r2SCAN meta-GGA predicts that O vacancy decorated with 2 H atoms near the amorphous HfO2/amorphous InGa3Zn2O8 interface (in the amorphous InGa3Zn2O8, 2.5 Å away from interface 1) (remark: one site in one model; includes a wider rearrangement of the stack; a lower structure may be missing; the passivant doesn't stay bonded at the defect; not checked against measurements) has a binding energy (positive if bound) relative to 2 separate atoms of interstitial H 4.9 Å into the amorphous InGa3Zn2O8 (Fermi level at the VBM of amorphous InGa3Zn2O8) of -0.09 eV, a binding energy (positive if bound) relative to 2 separate atoms of interstitial H 4.9 Å into the amorphous InGa3Zn2O8 (Fermi level at mid-gap of amorphous InGa3Zn2O8) of -0.09 eV and a binding energy (positive if bound) relative to 2 separate atoms of interstitial H 4.9 Å into the amorphous InGa3Zn2O8 (Fermi level at the CBM of amorphous InGa3Zn2O8) of -0.09 eV.